r²SCAN + dilute-defect thermodynamics run on IrSi (Pnma, orthorhombic), Si-rich by 0.2 at.% (remark: this method missed its lab check on diffusion in compounds; the perfect crystal would probably distort at 0 K; a lower path may exist; the crystal distorts easily, so it may depend on the cell; may not be converged with the cell's size) finished: effective activation energy at 300 °C of diffusion by the Ir vacancy, formation plus migration (along a) = 3.16 eV, effective activation energy at 300 °C of diffusion by the Si vacancy, formation plus migration (along a) = 5.09 eV, effective activation energy at 300 °C of diffusion by the Ir antisite-vacancy pair, formation plus migration (along a) = 9.88 eV, effective activation energy at 300 °C of diffusion by the Si antisite-vacancy pair, formation plus migration (along a) = 3.49 eV, effective activation energy at 300 °C of diffusion by the divacancy, formation plus migration (along a) = 5.15 eV, effective activation energy at 300 °C of diffusion by the Ir interstitial, formation plus migration (along a) = 5.81 eV